{"compound": "monazite-type strontium selenate", "system": "temperature: 300 K", "method": "r²SCAN", "frequency ω at which the normalized cumulative κ_L reaches 50% [cm⁻¹]": 50, "frequency ω at which the normalized cumulative κ_L reaches 90% [cm⁻¹]": 196}
{"compound": "tetragonal MgGaVO4", "space_group": "P4122", "system": "temperature: 600 K", "method": "r2SCAN+U", "phononic part of the thermal conductivity [W/(m·K)]": 14, "κ_lat without phonon-isotope scattering [W/(m·K)]": 14, "lattice contribution to the thermal conductivity with 100 nm grains [W/(m·K)]": 7.8, "thermal diffusivity α (lattice only) [mm²/s]": 3.7, "volumetric heat capacity at constant volume [MJ/(m³ K)]": 3.69, "heat-capacity-weighted anharmonic linewidth-to-frequency ratio in percent": 1.8}
{"compound": "Cr2AlC MAX phase", "space_group": "P63/mmc", "method": "r²SCAN", "zero-point lattice expansion ΔV/V [% of volume]": 0.88, "mean atomic volume V_at (T = 300 K) [A^3/atom]": 11.42, "crystal density (300 K) [g cm⁻³]": 5.20, "static bulk modulus B_0 [GPa]": 161, "bulk modulus B at 0 K [GPa]": 156, "bulk modulus B at 300 K [GPa]": 153, "lab value": "density 5.24 g/cm³ (211 MAX phase), bulk modulus 166 GPa (anvil cell compression)"}
{"compound": "SrAl2S4", "space_group": "Cccm", "system": "at 300 K", "method": "r²SCAN", "median v_g of heat-carrying phonons along the κ_max direction [km/s]": 3.0, "median relaxation time τ of the heat carriers in the direction of maximum thermal conductivity [ps]": 4.3}